With PET-MAD-S 1.6 (machine-learned potential), we obtain for orthorhombic Mg1 O2 Zn1 (space group Pmn2₁, no. 31) (ε_[001] = -0.8%, uniaxial) an energy relative to the unstrained structure of 0.251 meV per atom and a uniaxial stress (tension positive) of -0.855 GPa.
Calculations on tetragonal Ba1 Ca1 Nb2 O6 (space group P4/mmm, no. 123) with r2SCAN+rVV10 (remark: doubtful) yield a density of electronic states g(E) within roughly 0.2 eV on either side of the Fermi level of 0.243 states/eV per atom.
Calculations on orthorhombic Na1 O6 Y1 Zr2 (space group Amm2, no. 38) (under 1.5 GPa pressure) with GGA-PBE yield an effective mass of electrons of 0.49 m₀.
Calculations on orthorhombic Ca1 Na1 O4 V1 (space group Cmcm, no. 63) with PBE+U yield a net magnetic moment μ of 0.00 μ_B/atom.